At the r²SCAN+rVV10 level, HgThSe2 (R-3m) shows a G of 11 GPa and a modulus of elasticity in tension of 28 GPa. At the r2SCAN level, MgFe5As3 (P4/nmm) shows a crystallographic density Dx of 6.64 g/cm3, a signed distance to the hull of all other phases (positive above) of 72 meV/atom, an E_coh per atom of 3.87 eV per atom and a density of states at the Fermi level of 0.50 per eV per atom.